First-principles data

According to PET-OMAD-S (machine-learned potential), AlGa₄AsSb₄ (Cm, monoclinic) has a bulk elastic modulus of 51 GPa.
According to PBEsol, HfZrGeSiO₈ (I-4, tetragonal) has a bulk elastic modulus of 240 GPa.
At the PBE level, ordered Sc₀.₅Al₀.₅N (P4/mmm, tetragonal) shows a bulk elastic modulus of 212 GPa.
According to MACE-MPA-0 (machine-learned potential), Zn₃STe₂ (P3m1, trigonal) has a bulk elastic modulus of 45 GPa.
According to PBEsol, zinc-blende cadmium selenide has a bulk elastic modulus of 53 GPa. Experimentally, CdSe (P63mc) has a bulk modulus of 53 GPa.
According to SevenNet-0 (machine-learned potential), zinc-blende gallium(III) phosphide (F-43m, cubic) has a bulk elastic modulus of 71 GPa. Experiment gives it a bulk modulus of 88.3 GPa.
According to PBE, LaGeSi (I-4m2, tetragonal) has a bulk elastic modulus of 68 GPa.
At the PBEsol level, MgCdZn₄O₆ (P3m1, trigonal) shows a bulk elastic modulus of 131 GPa.
At the GFN1-xTB (tight binding) level, SnPbSi₂Ge₄ (Fmm2, orthorhombic) shows a bulk elastic modulus of 65 GPa.
According to PET-OMAD-S (machine-learned potential), HfTaN₂ (P-6m2, hexagonal) has a bulk elastic modulus of 276 GPa.
According to PET-OMat-S (machine-learned potential), CdHg₅S₆ (P31m, trigonal) has a bulk elastic modulus of 51 GPa.
According to PET-OMat-S (machine-learned potential), Ru₂NiPt₃Al₆ (Cm, monoclinic) has a bulk elastic modulus of 185 GPa.
According to MACE-MPA-0 (machine-learned potential), MnVAlB₂ (C2/m, monoclinic) has a bulk elastic modulus of 220 GPa.
According to PBEsol, MoFePt2 (P4/mmm) has a bulk elastic modulus of 261 GPa.
According to PET-OMat-S (machine-learned potential), InGa₂Bi₃ (I-4m2, tetragonal) has a bulk elastic modulus of 33 GPa.
At the EAM (force field) level, Ni2Cu5 (R-3m) shows a bulk elastic modulus of 148 GPa.
At the r2SCAN level, LaAc₃ (Pm-3m, cubic) shows a bulk elastic modulus of 22 GPa.
At the PBEsol level, AlInB₃N₅ (Cm, monoclinic) shows a bulk elastic modulus of 262 GPa.
At the PBE level, ordered Si₀.₅Sn₀.₃₇₅Ge₀.₁₂₅ (P-43m, cubic) shows a bulk elastic modulus of 59 GPa.
According to MACE-MPA-0+D3(BJ) (machine-learned potential), Ga₂Al₂SiO₈ (C2/m, monoclinic) has a bulk elastic modulus of 174 GPa.
At the PET-OMat-S (machine-learned potential) level, Ti₂NbCN₂ (P-3m1, trigonal) shows a bulk elastic modulus of 263 GPa.
According to PBEsol, ScInN2 (R-3m) has a bulk elastic modulus of 198 GPa.
According to PBEsol, ordered Si₀.₁₂₅Ge₀.₈₇₅ (P-43m, cubic) has a bulk elastic modulus of 72 GPa.
At the PBEsol level, magnesium germanium nitride (P3m1, trigonal) shows a bulk elastic modulus of 140 GPa.